First-principles data

Within LAK on r2SCAN geometries, an O atom (bonded to 1 In and 3 Zn; 2.50 Å from the defect) at an O vacancy holding two H (charge 0; as two H on metals; the missing O was bonded to 2 Ga and 1 Zn; nearest metals Ga at 1.9 Å, Zn at 2.1 Å, Ga at 2.5 Å, Ga at 3.1 Å and Zn at 3.4 Å) in amorphous InGaZnO4 (remark: such values missed their lab check; a learned potential made the glass) is found to have a quadrupole coupling C_Q of ¹⁷O of -2.34 MHz.